Q: What does r2SCAN give for the Ag–La antisite pair in tetragonal lanthanum silver titanium oxide LaAgTiO<sub>4</sub> (space group P4/nmm) (charge: 0)?
A: The formation energy of a pair of neighbouring anti-site defects is 1.31 eV.

Q: What does r²SCAN+rVV10 give for S and Se on each other's sites in GeSeS (space group P21/c) (charge: 0)?
A: The formation energy of a pair of neighbouring anti-site defects is 0.05 eV.

Q: What does r2SCAN give for Mn and Sr on each other's sites in Sr3MnN3 (space group P63/m) (charge: 0) (remark: ends as another defect, in which an exchanged atom lies far from the site that it was given)?
A: The formation energy of a pair of neighbouring anti-site defects is 4.48 eV.

Task: estimate the r2SCAN result for the Ga–Zr antisite pair in orthorhombic Zr<sub>2</sub>Ga<sub>3</sub> intermetallic (space group Fdd2) (charge: 0).
Answer: formation energy of a pair of neighbouring anti-site defects 3.36 eV

Task: estimate the r2SCAN result for the Be–Te antisite pair in tetragonal ordered BeTe<sub>0.6</sub>Se<sub>0.4</sub> (space group I-4m2) (charge: 0).
Answer: formation energy of a pair of neighbouring anti-site defects 9.66 eV

Task: estimate the r2SCAN result for the Ta–Y antisite pair in weberite-type Y<sub>3</sub>TaO<sub>7</sub> (space group C222<sub>1</sub>) (charge: 0).
Answer: formation energy of a pair of neighbouring anti-site defects 1.57 eV

Task: estimate the r2SCAN result for the In–Sc antisite pair in L12 ScIn<sub>3</sub> (charge: 0).
Answer: formation energy of a pair of neighbouring anti-site defects 1.68 eV

Task: estimate the r²SCAN+rVV10 result for the Ag–Nb antisite pair in orthorhombic AgNbO(SeO<sub>3</sub>)<sub>2</sub> (space group Cmcm) (charge: 0) (remark: ends as another defect, in which an exchanged atom lies far from the site that it was given).
Answer: formation energy of a pair of neighbouring anti-site defects 2.93 eV